DFT results

Fr2NaGaCl3F3 (space group Fmm2) by r2SCAN (remark: doubtful: the cell and its end members may not have kept one structure) -> mixing energy relative to Fr2NaGaF6 and Fr2NaGaCl6 in the Fm-3m structure 55.16 meV per atom